Simulation summary

Crystal; Case; Method; Remark; Smallest-magnitude principal value of the ¹⁷⁷Hf hyperfine tensor [MHz]; ¹⁷⁷Hf HFC principal value A_ii (second largest in magnitude) [MHz]; ¹⁷⁷Hf HFC principal value A_ii (greatest in magnitude) [MHz]
m-HfO2; (Ta_Hf–Y_Hf) defect complex, charge +1, spin 1/2, about C1 symmetry, nucleus: Hf with 7 O at 2.06 to 2.18 Å, 2.15 Å from the atom with the most spin; HSE06 hybrid DFT; the isotropic part lacks core polarization; -16.4; -17.9; -19.3